First-principles data

Q: What does DFT-PBE give for the MoGeSi(110) surface (space group I4mm) (film 9.3 angstroms in thickness)?
A: The surface energy σ is 1.89 J/m2.

Task: estimate the WC result for a neutral As-on-Br antisite (site 1 of 2) in CrAsBr (space group R3m) (24-atom host supercell) (remark: doubtful: the moment doesn't fit the electron count, so bands are partly filled on this k-mesh).
Answer: calculated energy gap between occupied and unoccupied states 0.000 eV

Task: estimate the DFT-PBEsol result for the ordered Cd0.5Zn0.5O(010) surface (space group Pmc2_1) (film 12.0 angstroms in thickness).
Answer: calculated bandgap 0.44 eV

Task: estimate the DFT (r2SCAN) result for the ordered Zr0.2Ti0.8N(001) surface (space group Immm) (film 7.6 angstroms in thickness).
Answer: average nearest-neighbor distance ⟨dNN⟩ 2.024 Å, film thickness (nucleus to nucleus) 6.050 Å and min. internuclear distance 1.979 Å

In experiments on MoN (phase not stated), the work function is 5.33 eV (capacitor top electrode material).
Q: What does DFT-PBEsol give for the (11-20) surface of WC-type MoN (space group P-6m2) (5.7 Å film)?
A: The electron work function is 4.41 eV.

Task: estimate the PBE+D4 result for Au3Bi (space group Pmmn).
Answer: DOS within ~0.2 eV of EF 0.441 states/eV per atom

Q: What does PET-OMAD-S (machine-learned potential) give for In3P2Sb (space group I-4m2)?
A: The atomic volume is 28.2 Å^3/atom.

Task: estimate the HSE03 result for a sheet of CrSBr (space group Pmmn) (2 layers).
Answer: largest on-site spin moment 3.043 μ_B

Task: estimate the DFT-PBEsol result for the CoPt2Ni(110) surface (space group Pmmm) (film 8.6 angstroms in thickness).
Answer: surface energy σ 2.03 J/m2

Q: What does revPBE give for the ordered PbS0.5Se0.5(110) surface (space group P4/mmm) (film 12.2 angstroms in thickness)?
A: The electron affinity χ is 3.10 eV.

In the lab, HfO2 (phase not stated) shows an electron affinity of 2.7 eV.
Q: What does DFT-PBEsol give for the baddeleyite-type HfO2(001) surface (film 7.8 angstroms in thickness) (remark: doubtful: the cells may differ in a second way, such as a distortion that only some of them made, so their differences needn't come from the stated change)?
A: The electron affinity χ is 3.09 eV.

Experiment gives Al2O3 (phase not stated) a mean surface energy of 0.905 J/m² (face).
Task: estimate the DFT-PBE result for the Rh2O3(II)-type Al2O3(100) surface (film 7.1 angstroms in thickness).
Answer: surface energy σ 1.23 J/m2